Computed values

We ran rev-vdW-DF2 on a single Ru-for-Ni substitution 0.5 Å under the mixed Ni–Si termination of NiSi(111) (axes b < a < c) and found that its height of Ru above the clean surface's top atoms is -0.37 Å, its displacement of Ru from the lattice site is 0.16 Å, its distance from Ru to the nearest Si is 2.31 Å, its distance from Ru to the nearest Ni is 2.70 Å, its Bader charge of Ru is -0.86 e and its largest displacement of a host atom is 0.15 Å.
When substitutional Ru at a site 1.8 Å below the Ir(100) surface is calculated with rev-vdW-DF2 (remark: the real surface reconstructs, unlike this one), the height of Ru above the clean surface's top atoms is -1.81 Å, the displacement of Ru from the lattice site is 0.01 Å, the distance from Ru to the nearest Ir is 2.64 Å, the Bader charge of Ru is 0.38 e and the largest displacement of a host atom is 0.01 Å.
We ran rev-vdW-DF2 on a single Ru-for-Al substitution in the terminating Al plane of Al3Ta(110) and found that its height of Ru above the clean surface's top atoms is -0.10 Å, its displacement of Ru from the lattice site is 0.10 Å, its distance from Ru to the nearest Al is 2.49 Å, its distance from Ru to the nearest Ta is 2.74 Å, its Bader charge of Ru is -2.02 e and its largest displacement of a host atom is 0.13 Å.
When Ru in place of one Ti atom 2.2 Å below the Ti(0001) surface is calculated with rev-vdW-DF2 (remark: magnetic, but relaxed without spin; run without spin, though it may be magnetic; a whole plane shifted sideways, so it may depend on the slab's size), the height of Ru above the clean surface's top atoms is -2.33 Å, the displacement of Ru from the lattice site is 0.47 Å, the distance from Ru to the nearest Ti is 2.48 Å, the Bader charge of Ru is -2.15 e and the largest displacement of a host atom is 0.57 Å.
We ran rev-vdW-DF2 on Ru substituting for one Al atom in the top layer of Al/Ir-terminated IrAl(110) and found that its height of Ru above the clean surface's top atoms is -0.06 Å, its displacement of Ru from the lattice site is 0.06 Å, its distance from Ru to the nearest Ir is 2.65 Å, its distance from Ru to the nearest Al is 2.91 Å, its Bader charge of Ru is 0.08 e and its largest displacement of a host atom is 0.11 Å.
We ran rev-vdW-DF2 on Ru in place of one Rh atom 0.5 Å below the Si-terminated MnP-type RhSi(011) surface (axes b < a < c) and found that its height of Ru above the clean surface's top atoms is -0.51 Å, its displacement of Ru from the lattice site is 0.03 Å, its distance from Ru to the nearest Si is 2.34 Å, its distance from Ru to the nearest Rh is 2.82 Å, its Bader charge of Ru is -0.82 e and its largest displacement of a host atom is 0.05 Å.
We ran rev-vdW-DF2 on substitutional Ru at the Nb site 3.3 Å below the Si-terminated NbSi2(10-12) surface and found that its height of Ru above the clean surface's top atoms is -3.43 Å, its displacement of Ru from the lattice site is 0.16 Å, its distance from Ru to the nearest Si is 2.50 Å, its Bader charge of Ru is -0.66 e and its largest displacement of a host atom is 0.26 Å.
When substitutional Ru on one Si site 0.5 Å below the Si-terminated (112) surface of tetragonal WSi2 is calculated with rev-vdW-DF2, the height of Ru above the clean surface's top atoms is -0.19 Å, the displacement of Ru from the lattice site is 0.35 Å, the distance from Ru to the nearest Si is 2.35 Å, the distance from Ru to the nearest W is 2.71 Å, the Bader charge of Ru is -0.69 e and the largest displacement of a host atom is 0.42 Å.
We ran rev-vdW-DF2 on a single Ru_Si defect 1.9 Å beneath the Si-terminated TaSi2(10-12) surface and found that its height of Ru above the clean surface's top atoms is -1.84 Å, its displacement of Ru from the lattice site is 0.08 Å, its distance from Ru to the nearest Si is 2.53 Å, its distance from Ru to the nearest Ta is 2.57 Å, its Bader charge of Ru is -0.81 e and its largest displacement of a host atom is 0.15 Å.
We ran rev-vdW-DF2 on Ru in place of one Si atom 4.2 Å below the Ru/Si-terminated CsCl-type RuSi(110) surface and found that its height of Ru above the clean surface's top atoms is -4.20 Å, its displacement of Ru from the lattice site is 0.01 Å, its distance from Ru to the nearest Ru is 2.55 Å, its distance from Ru to the nearest Si is 2.89 Å, its Bader charge of Ru is 0.00 e and its largest displacement of a host atom is 0.08 Å.
When substitutional Ru on the Si site 2.3 Å below the Mo/Si-terminated (110) surface of tetragonal MoSi2 is calculated with rev-vdW-DF2, the height of Ru above the clean surface's top atoms is -2.10 Å, the displacement of Ru from the lattice site is 0.21 Å, the distance from Ru to the nearest Mo is 2.45 Å, the distance from Ru to the nearest Si is 2.56 Å, the Bader charge of Ru is -0.47 e and the largest displacement of a host atom is 0.16 Å.
We ran rev-vdW-DF2 on substitutional Ru at a site 4.6 Å below the Mo(100) surface and found that its height of Ru above the clean surface's top atoms is -4.62 Å, its displacement of Ru from the lattice site is 0.02 Å, its distance from Ru to the nearest Mo is 2.74 Å, its Bader charge of Ru is -0.75 e and its largest displacement of a host atom is 0.05 Å.